* wurtzite Al$_{0.67}$Sc$_{0.33}$N(0001) thin-film capacitor with its top and bottom Mo(110) electrodes shorted together, 8 cation planes thick, ordered alloy with zigzag chains of the rarer cation, bcc Mo strained to fit the film, abrupt single-domain model, with Al in place of all the outermost cations at its top interface, polarized toward the top interface, at the interface that the polarization points away from: r2SCAN+rVV10 (remark: not checked against measurements) number of contacts per unit area between film Sc and electrode Mo atoms 15.7 per nm², minimum distance between Sc in the film and Mo in the electrode 2.75 angstrom, average Sc(film)–Mo(electrode) contact distance 3.29 angstrom